Calculated properties

Sc₄AuCSb (Cmcm, No. 63) by DFT-r2SCAN → interband imaginary permittivity ε″ at 3 eV 12, interband imaginary permittivity ε″ at 5 eV 8.5
CaNiCuGa (R3m, No. 160) by DFT-r2SCAN → dip position in the reflection spectrum 480 nm, reflectance at the dip minimum 45 %
TiNi₁₅Ge₄ (P4/mmm, No. 123) by DFT-r2SCAN → spectral reflectance R(λ) at 450 nm 58 %, spectral reflectance R(λ) at 550 nm 65 %, spectral reflectance R(λ) at 633 nm 69 %, spectral reflectance R(λ) at 650 nm 70 %
Ba3Bi4 (Cmcm) by r2SCAN+rVV10 → formation energy from the elements -0.98 eV per atom